First-principles data

According to hybrid DFT (HSE06), a tetragonal AcLi$_{2}$BS$_{4}$(100) slab (I-42m) (15.8 Å slab) has a surface energy of 0.70 J/m².
At the HSE12 level, a tetragonal RuCr$_{8}$(110) slab (I4/mmm) (12.1 Å slab) (remark: doubtful: it includes the strain energy of another functional's geometry) shows a surface energy of 4.18 J/m².
At the DFT-PBEsol level, a trigonal Ca$_{2}$BaP$_{2}$(10-11) slab (P-3m1) (3.6 Å slab) shows a surface energy of 0.54 J/m².
According to hybrid DFT (HSE06), a rhombohedral Ti$_{2}$GeN(11-20) slab (R-3m) (4.5 Å slab) (remark: doubtful: it includes the strain energy of another functional's geometry) has a surface energy of 1.83 J/m².
According to DFT (r2SCAN), the (010) surface of InGaAl3Sb5 (Imm2) (4.4 Å film) has a surface energy of 0.49 J/m².
At the DFT (r2SCAN) level, the (110) surface of TiCo2Al3 (P4/mmm) (9.9 Å film) shows a surface energy of 2.24 J/m².
At the DFT (r2SCAN) level, an orthorhombic ordered Sn$_{0.5}$Ge$_{0.5}$Te(100) slab (Fdd2) (15.1 Å slab) shows a surface energy of 0.33 J/m².
According to hybrid DFT (HSE06), a tetragonal AuCuCs$_{2}$Cl$_{2}$Br$_{4}$(100) slab (I4/mmm) (7.5 Å slab) has a surface energy of 0.08 J/m².
At the r2SCAN+rVV10 level, an orthorhombic barium chromate(100) slab (Cmcm) (7.7 Å slab) (remark: doubtful: it includes the strain energy of another functional's geometry) shows a surface energy of 0.33 J/m².
According to MACE-MPA-0 (machine-learned potential), an orthorhombic TaZrC$_{2}$(010) slab (Pmmn) (6.8 Å slab) has a surface energy of 2.00 J/m².
At the PET-OMAD-S (machine-learned potential) level, a monoclinic Zn$_{4}$MgSe$_{4}$Te(010) slab (Cm) (4.1 Å slab) shows a surface energy of 0.32 J/m².
At the GAM level, the (101) surface of Co4Cu (I4/m) (8.9 Å film) (remark: doubtful: it includes the strain energy of another functional's geometry) shows a surface energy of 2.68 J/m².
According to DFT (r2SCAN), the (101) surface of TiV5Mn4 (P4/mmm) (11.2 Å film) has a surface energy of 3.38 J/m².
At the hybrid DFT (HSE06) level, a tetragonal platinum monoboride(100) slab (I4/mmm) (7.6 Å slab) (remark: doubtful: it includes the strain energy of another functional's geometry) shows a surface energy of 2.17 J/m².
At the DFT (LDA) level, a cubic MoNb(110) slab (Pm-3m) (9.0 Å slab) (remark: doubtful: it includes the strain energy of another functional's geometry) shows a surface energy of 2.93 J/m².
At the HSEsol level, the (001) surface of ZrGe (Pnma) (10.7 Å film) (remark: doubtful: it includes the strain energy of another functional's geometry) shows a surface energy of 1.62 J/m².